Computed values

When the reaction In(CH3)2* → InCH3* + CH3* (decomposition of an adsorbed fragment; the group's CH3 moves to a surface Al atom that is three or more bonds from its site, and its In atom bonds to a surface N atom that is two bonds from its site) at two bonded surface atoms (Al-H and N-In(CH3)2) on otherwise clean AlN(10-10) (slab area 1.23 nm² per cell) is calculated with r²SCAN+rVV10 (remark: the saddle may be that of another motion), the TS bond length of the new C-Al bond is 3.05 angstrom, the TS bond length of the new In-N bond is 3.43 angstrom and the saddle-point distance R(In···C) of the bond broken in the reaction is 2.20 angstrom. We ran r²SCAN+rVV10 on the ligand transfer F* + Zn(C2H5)2 → C2H5* + ZnF(C2H5), which hands C2H5 to a top Al atom (originally bonded to 4 F and 2 O) on amorphous-state AlOF (1.39 nm^2 surface supercell) (remark: one site of one small amorphous model; the starting site has a lower form) and found that its C-Al separation at the saddle point (bond formed in the reaction) is 2.13 angstrom, its Zn-F separation at the saddle point (bond formed in the reaction) is 2.14 angstrom, its interatomic Zn-C distance in the activated complex (bond cleaved by the reaction) is 2.19 angstrom, its F-Al distance at the transition state, a bond that the reaction breaks, shorter of two is 1.71 angstrom, its F–Al distance at the saddle point, longer of two bonds broken by the reaction is 2.43 angstrom and its lower-bound estimate of the imaginary harmonic frequency at the transition state is 38 1/cm.